Computed values

| compound | symmetry | theory | CIE L* | colour parameter a* | b* coordinate in CIELAB colour space | chroma in the CIE L*a*b* colour space |
|---|---|---|---|---|---|---|
| BaRhIrGe2 | I-4m2 | r2SCAN | 72 | 5 | 2 | 5 |
| PbTa3S6 | P6_3/mcm, No. 193 | r2SCAN | 63 | 5 | -1 | 5 |
| WFeRhIr | I-4m2, No. 119 | r2SCAN | 81 | -1 | 1 | 2 |
| Nb2PtGa | P4/mmm, No. 123 | r2SCAN | 82 | -1 | 3 | 3 |
| Hg3ZnSe4 | I-42m | r2SCAN+rVV10 | 64 | -5 | -1 | 5 |
| ScAlB3 | Cmcm | r2SCAN | 70 | 4 | 2 | 4 |
| Mg5InBi4 | C2/m | r2SCAN+rVV10 | 78 | 0.00 | 0.00 | 0.00 |
| Ca8Rh2Sn | C2/m | r2SCAN | 76 | 2 | 7 | 7 |
| Y3Cu3Al8 | Immm, No. 71 | r2SCAN | 80 | 1 | 0.00 | 1 |
| SrAu2Bi4 | Cmmm, No. 65 | r2SCAN+rVV10 | 84 | 0.00 | 10 | 10 |
| Cu5Al3 | Cmmm, No. 65 | r2SCAN | 81 | -2 | -2 | 2 |
| Th3Ni5 | P-62m, No. 189 | r2SCAN | 79 | -1 | 0.00 | 2 |
| Ca3Ta3WN8 | R-3m, No. 166 | r2SCAN | 58 | -8 | -9 | 12 |
| SrMgAu11 | C2/m, No. 12 | r2SCAN | 86 | -1 | 17 | 17 |
| La2Rh3In | R-3m | r2SCAN | 78 | 4 | 0.00 | 4 |
| ZrTa4Mn5 | P4/mmm, No. 123 | r2SCAN | 81 | 0.00 | -2 | 2 |